First-principles data

At the transition-state theory on rev-vdW-DF2//r2SCAN+rVV10 (no better than guessing on published processes) level, the initial uptake of MoCl5 after the inhibitor (tert-butyl)(dimethylamino)dimethylsilane (100 Pa; a full layer wherever it stays) on uncovered TiN(100) compared with amorphous SiO₂ having an OH density of 4.1 nm⁻² (at 10 Pa precursor) (remark: this method missed its lab check on sticking probabilities; first steps on ideal surfaces, not a film's selectivity; one patch of a glass that a learned potential made; the slab has a lower form; this approach missed its lab check on selectivity) shows a log10 of the uptake rate on TiN(100) over that on SiO₂ at 250 °C of 14.0.